First-principles data

RbAg3Te2 (space group C2/m) by r2SCANh -> theoretical direct band gap 1.18 eV, theoretical Eg (with SOC) 1.05 eV, density 6.31 g/cm^3, signed distance to the hull of all other phases (positive above) -17 meV per atom
Y6In3O2 (space group I4/mmm) by DFT (r2SCAN) -> compression modulus 70 GPa